{"compound": "monoclinic ZrO2", "space_group": "P21/c", "system": "Cl on O's site next to interstitial F, charge -1, spin 1/2, on the O site with 3 Zr at a mean 2.09 Å, about C1 symmetry, nucleus: Cl with 4 Zr at 2.48 to 2.85 Å, 5 O at 2.54 to 2.82 Å and 1 F at 2.55 Å, part of the defect, 2.48 Å from the atom with the most spin", "method": "r2SCAN on HSE06 geometries", "remark": "the sign means little, as η is near 1", "³⁵Cl quadrupole coupling constant [MHz]": -11.4}